Calculated properties

crystal & system & functional & remark & length of the new Ta-O bond in the product [Å] & length of the new H-O bond in the product [Å] \\
\hline
amorphous Ta2O5 with a surface OH concentration of 4.7 per nm² & reaction O-Ta(NMe2)4* + H2O → O-Ta(NMe2)3(OH)* + HNMe2 (co-reactant's ligand exchange; following O-H* + Ta(NMe2)5 → O-Ta(NMe2)4* + HNMe2; the grafted Ta is bonded to one O and one OH of the surface), 1.27 nm² slab cell & r2SCAN+rVV10 & one patch of a glass that a learned potential made & 2.02 & 1.00 \\